According to LDA, a neutral vacant Sc site in Na$_{2}$LiScCl$_{6}$ (space group R3) (simulation box of 40 atoms) has a total spin moment per cell of 3.001 μB and a largest on-site spin moment of 0.386 μB. At the r²SCAN+D3(BJ) level, Sn substituting for Ta in Ta2O5 (space group Pmmn) (12.5% Sn) (remark: doubtful: the moment doesn't fit the electron count, so bands are partly filled on this k-mesh) shows a total spin moment per cell of 0.750 μB and a largest on-site spin moment of 0.103 μB. At the r²SCAN+D3(BJ) level, a neutral interstitial H atom in Ba$_{6}$S$_{5}$Te (space group C2/m) (simulation box of 36 atoms) shows a total spin moment per cell of 1 μB and a largest on-site spin moment of 0.297 μB. At the r²SCAN level, Br on the F site (next to 1 Ca and 2 V) in CaVF$_{4}$ (space group I4$_{1}$md) (substitution level 1/16) shows a total spin moment per cell of 12 μB and a largest on-site spin moment of 2.448 μB.